Simulation summary

tetragonal Y₂NbVO₈ (yttrium niobium vanadium oxide) in I4̄
functional: DFT-r2SCAN
remark: doubtful: the cell and its end members may not have kept one structure
E_mix (ref. YNbO₄ and YVO₄, both I41/a): 6.200 meV/atom